Within r²SCAN+D3(BJ), a neutral Li interstitial defect in beta-H2CdO2 (30-atom simulation cell, with respect to the elemental phases) is found to have an energy of formation of -0.34 eV.
Within vdW-DF-C09, a neutral Ge vacancy defect (site 2 of 2) in Zr3Ge3N8 (No. 5) (28-atom simulation cell, with respect to the elemental phases) (remark: doubtful: it includes the strain energy of another functional's geometry) is found to have an energy of formation of 4.62 eV.
A neutral Sb vacancy defect in half-Heusler ScNiSb (No. 216) (48-atom simulation cell, with respect to the elemental phases) was studied in r²SCAN+rVV10, where its energy of formation equals 5.54 eV.
A neutral Cd vacancy (next to 1 S and 3 Se) in Cd2SSe (P3m1) (32-atom cell, from the pure elements) was studied in PET-OMat-S (machine-learned potential), where its energy of formation equals 3.13 eV.